Simulation summary

| crystal | system | method | mean Bader charge on Zr atoms [e] | mean Bader charge on O atoms [e] |
|---|---|---|---|---|
| P42/nmc-phase ZrO2 (tetragonal) | epitaxial constraint: polar phase (111), biaxial strain 0%, orientation chosen by lowest energy for this phase | r2SCAN+rVV10 | 2.70 | -1.35 |